Simulation summary

- trigonal S2 Se2 W1 Zr1 (P3m1): LAK density of states within about 0.2 eV of the Fermi level 0.290 states/eV per atom
- tetragonal Pd2 Pt1 Tl1 (P4/mmm): DFT (r2SCAN) density of states within about 0.2 eV of the Fermi level 0.812 states/eV per atom, mean Fermi velocity 3.590 10⁵ m/s, shear modulus (Hill average) 39.43 GPa, Young's modulus (Hill average) 109.6 GPa, elastic constant C11 197.3 GPa, elastic constant C12 147.0 GPa
- CeRuSbO (P4/nmm): DFT (PBEsol) density of states within about 0.2 eV of the Fermi level 1.754 states/eV per atom, spin polarisation near the Fermi level 70.33 %, shear modulus (Hill average) 49.68 GPa, Young's modulus (Hill average) 127.8 GPa, elastic constant C11 179.2 GPa, elastic constant C12 91.65 GPa
- cubic Al1 Rh1 Ru1 Ti1 (F-43m), +1.2% biaxial strain parallel to (110): DFT (PBEsol) density of states within about 0.2 eV of the Fermi level 0.073 states/eV per atom, energy relative to the unstrained cell 5.089 meV/atom, mean in-plane stress, positive in tension 4.882 GPa
- Ru2AlB2 (Cmmm), on the lattice of Fe2AlB2: DFT (LDA) density of states within about 0.2 eV of the Fermi level 0.511 states/eV per atom
- TaAg3 (I4/mmm), on the lattice of TaPd3: DFT (r2SCAN) density of states within about 0.2 eV of the Fermi level 0.660 states/eV per atom, mean Fermi velocity 3.662 10⁵ m/s, shear modulus (Hill average) 48.29 GPa, Young's modulus (Hill average) 136.5 GPa, elastic constant C11 303.3 GPa, elastic constant C12 292.5 GPa
- GaSnBi2 (Fm-3m): DFT (LDA) density of states within about 0.2 eV of the Fermi level 0.611 states/eV per atom
- tetragonal Co5 Sb2 Y2 (P4/mmm): DFT (LDA) density of states within about 0.2 eV of the Fermi level 1.030 states/eV per atom, spin polarisation near the Fermi level -63.55 %, shear modulus (Hill average) 26.11 GPa, Young's modulus (Hill average) 73.44 GPa, elastic constant C11 146.4 GPa, elastic constant C12 114.8 GPa
- hexagonal Pd1 Y8 (P-62m): DFT (PBEsol) density of states within about 0.2 eV of the Fermi level 1.279 states/eV per atom
- monoclinic Ge1 Si5 Ta3 (C2): DFT (r2SCAN) density of states within about 0.2 eV of the Fermi level 0.335 states/eV per atom, shear modulus (Hill average) 150.3 GPa, Young's modulus (Hill average) 357.1 GPa, Poisson's ratio (Hill average) 0.188, longitudinal speed of sound in a polycrystal 6.413 km/s, transverse speed of sound in a polycrystal 3.977 km/s
- orthorhombic Cu1 Sn2 Te3 (Immm), under uniaxial strain of +2.4% in the [100] direction: DFT (r2SCAN) density of states within about 0.2 eV of the Fermi level 0.387 states/eV per atom, energy relative to the unstrained cell 2.702 meV/atom, uniaxial stress, positive in tension 1.325 GPa
- hexagonal Mn1 Sn2 Zr6 (P-62m), at p = 2 GPa: DFT (LDA) density of states within about 0.2 eV of the Fermi level 1.113 states/eV per atom
- Nb2Se3 (P21/m), +3.6% biaxial strain in the (100) plane: GFN1-xTB (tight binding) density of states within about 0.2 eV of the Fermi level 1.208 states/eV per atom, mean in-plane stress, positive in tension 3.715 GPa
- monoclinic Ag1 Pt2 Ru3 (Cm), -1% biaxial strain parallel to (001): DFT (PBEsol) density of states within about 0.2 eV of the Fermi level 1.093 states/eV per atom, energy relative to the unstrained cell 4.971 meV/atom, mean in-plane stress, positive in tension -5.658 GPa
- trigonal Au3 In6 Pd1 (P3m1): DFT (r2SCAN) density of states within about 0.2 eV of the Fermi level 0.365 states/eV per atom
- hexagonal As2 Hf6 Mn1 (P-62m): DFT (r2SCAN) density of states within about 0.2 eV of the Fermi level 0.638 states/eV per atom, spin polarisation near the Fermi level -5.31 %, largest spin moment on one atom 2.316 μB
- cubic B1 Pd3 Sc1 (Pm-3m): hybrid DFT (HSE06) density of states within about 0.2 eV of the Fermi level 0.522 states/eV per atom, elastic constant C11 247.8 GPa, elastic constant C12 123.4 GPa, elastic constant C44 -3.86 GPa
- tetragonal In2 Rh1 V5 (P-4m2), shear strain of +1.5% between the [100] and [001] directions: r2SCAN-L density of states within about 0.2 eV of the Fermi level 0.723 states/eV per atom
- CoSn (Pm-3m), on the lattice of CoAl: DFT (LDA) density of states within about 0.2 eV of the Fermi level 0.759 states/eV per atom, mean Fermi velocity 3.757 10⁵ m/s, shear modulus (Hill average) 121.8 GPa, Young's modulus (Hill average) 338.8 GPa, elastic constant C11 596.7 GPa, elastic constant C12 474.7 GPa
- cubic In1 Pa1 Ru2 (Fm-3m), -1.6% biaxial strain parallel to (001): rVV10 (remark: doubtful: the average over energy may be far from the value at the Fermi level itself, and can even change the other way) density of states within about 0.2 eV of the Fermi level 0.537 states/eV per atom, mean Fermi velocity 2.829 10⁵ m/s
- tetragonal Pd1 Pt5 Ta4 (P4/mmm), under uniaxial strain of +4.5% in the [100] direction: DFT (PBEsol) density of states within about 0.2 eV of the Fermi level 0.758 states/eV per atom, uniaxial stress, positive in tension 10.12 GPa
- rhombohedral C5 Si1 Ti4 (R3m): rev-vdW-DF2 density of states within about 0.2 eV of the Fermi level 0.590 states/eV per atom
- orthorhombic Bi1 Sc4 Te3 (Pmmm): hybrid DFT (HSE06) density of states within about 0.2 eV of the Fermi level 0.491 states/eV per atom
- Ta2RuC (P63/mmc), at 15 GPa: DFT (PBEsol) density of states within about 0.2 eV of the Fermi level 0.519 states/eV per atom
- hcp Al (P6_3/mmc): DFT (LDA) density of states within about 0.2 eV of the Fermi level 0.422 states/eV per atom, mean Fermi velocity 14.68 10⁵ m/s, shear modulus (Hill average) 25.78 GPa, Young's modulus (Hill average) 70.19 GPa, elastic constant C11 135.3 GPa, elastic constant C12 65.16 GPa; vs experiment: Al (Fm-3m): shear modulus = 26.2 GPa (high purity, annealed), Young's modulus = 69 GPa (bulk)
- tetragonal Au1 Pt2 Sc1 (P4/mmm): DFT (r2SCAN) density of states within about 0.2 eV of the Fermi level 0.117 states/eV per atom
- AgCo4Ni3 (P3m1), -2.25% biaxial strain in the (0001) plane, other dimensions held: DFT (PBEsol) density of states within about 0.2 eV of the Fermi level 0.983 states/eV per atom, spin polarisation near the Fermi level -65.58 %, largest spin moment on one atom 1.692 μB, energy relative to the unstrained cell 20.64 meV/atom, mean in-plane stress, positive in tension -13.96 GPa
- Zr4GaSiC2 (P-6m2): WC density of states within about 0.2 eV of the Fermi level 0.348 states/eV per atom
- tetragonal Fe3 Mn2 Ni3 Rh2 (P4/mmm): HISS density of states within about 0.2 eV of the Fermi level 0.390 states/eV per atom, spin polarisation near the Fermi level -44.83 %, largest spin moment on one atom 3.993 μB
- orthorhombic Cr1 Mo1 Ta4 (Amm2): DFT (r2SCAN) density of states within about 0.2 eV of the Fermi level 0.824 states/eV per atom
- tetragonal Ag1 Pd1 Zr1 (I4mm): rSCAN density of states within about 0.2 eV of the Fermi level 0.427 states/eV per atom, mean Fermi velocity 4.925 10⁵ m/s
- hexagonal Nb1 Sc1 Zr6 (P-6m2): BEEF-vdW density of states within about 0.2 eV of the Fermi level 1.088 states/eV per atom